Simulation summary

According to r²SCAN, BeGa2Ti3 [P-3m1] (remark: doubtful: the cell and its end members may not have kept one structure) has a mixing energy relative to BeTi and GaTi in the Pm-3m structure of 0.963 meV per atom.